* bare TiO2 anatase (101) surface, surface Ti atom (bonded to 5 O, and to O of the adsorbate; 0.7 Å below the adsorbate-free surface's top heavy atom) beside intact adsorbed CF3COOH, adsorbate coverage of 0.86 per nm²: r²SCAN ΔSCF on r²SCAN+rVV10 geometries (remark: its lab check passed, but had no case like this; its calibration, in a metal, may not carry over; less sure for a transition metal in a compound) binding energy Eb of the titanium 2p3/2 level with respect to the vacuum level of the surface without adsorbates (calibrated to one measured line) 463.51 eV